formula	symmetry	method	remark	reciprocal of the direction-averaged inverse hole effective mass [m_e]
strontium niobium iridium oxide (Sr2NbIrO6)	Fm-3m	PBEsol	doubtful	1.484